When Cs2Hg2I4Br2·H2O in Pc, #7 is calculated with r2SCAN+rVV10 shifted to the HSE06 gap, the n (λ = 589 nm, E at 33° to c) is 1.96, the refractive index at 589 nm for light polarized along b is 2.06 and the index of refraction at 589 nm along a principal axis tilted 30° from a is 2.30.
We ran r2SCAN+rVV10 shifted to the HSE06 gap on C15H10CsNO4 in P2_1, #4 and found that its refractive index at 589 nm for light polarized along b is 1.62, its index of refraction at 589 nm along a principal axis tilted 16° from a is 2.13 and its n (λ = 589 nm, E at 12° to c) is 2.16.
We ran r2SCAN+rVV10 shifted to the HSE06 gap on Na2Ag2NpTe4 in C2/m, #12 and found that its index of refraction at 589 nm along a principal axis tilted 18° from a is 2.65, its index of refraction at 589 nm for light polarized almost perpendicular to the ac-plane is 2.83 and its n (λ = 589 nm, E at 9° to c) is 2.94.
When CrZrTiO6 in P4_2nm, #102 is calculated with r2SCAN+U shifted to the HSE06 gap, the refractive index at 589 nm (E ⊥ c) is 3.20 and the refractive index n in the crystallographic c direction at λ = 589 nm is 2.87.